{"compound": "Al3P2As", "space_group": "P3m1", "system": "neutral As vacancy, 24-atom cell", "method": "r2SCAN", "mean outward shift of the defect site's first shell of neighbours [Å]": -0.184, "largest shift of a host atom [Å]": 0.237}
{"compound": "Hf2PdNi9", "space_group": "P4/mmm", "system": "neutral Ni vacancy (site 3 of 4), 48-atom cell", "method": "r2SCAN", "mean outward shift of the defect site's first shell of neighbours [Å]": -0.006, "largest shift of a host atom [Å]": 0.086}
{"compound": "Sn3P4", "space_group": "R-3m", "system": "V_Sn⁰ defect (6-fold site), supercell of 28 atoms", "method": "r2SCAN", "mean outward shift of the defect site's first shell of neighbours [Å]": -0.118, "largest shift of a host atom [Å]": 0.118}
{"compound": "In6AlP2As5", "space_group": "Cm", "system": "neutral In-on-P antisite (next to 4 In), 42-atom cell", "method": "r2SCAN", "mean outward shift of the defect site's first shell of neighbours [Å]": 0.172, "largest shift of a host atom [Å]": 0.228}
{"compound": "Sc4IrNiCu2", "space_group": "R-3m", "system": "V_Ir⁰ defect, supercell of 32 atoms", "method": "r2SCAN", "mean outward shift of the defect site's first shell of neighbours [Å]": -0.017, "largest shift of a host atom [Å]": 0.084}
{"compound": "NbPt6Sn", "space_group": "P4/mmm", "system": "neutral Sn vacancy, 32-atom cell", "method": "r2SCAN", "mean outward shift of the defect site's first shell of neighbours [Å]": -0.037, "largest shift of a host atom [Å]": 0.069}
{"compound": "Ga2Al3As3Sb2", "space_group": "Imm2", "system": "V_Al⁰ defect (next to 4 Sb), supercell of 30 atoms", "method": "r2SCAN", "mean outward shift of the defect site's first shell of neighbours [Å]": -0.303, "largest shift of a host atom [Å]": 0.341}
{"compound": "Ni5Cu3", "space_group": "R-3m", "system": "V_Ni⁰ defect (site 2 of 3), supercell of 32 atoms", "method": "r2SCAN", "mean outward shift of the defect site's first shell of neighbours [Å]": -0.020, "largest shift of a host atom [Å]": 0.044}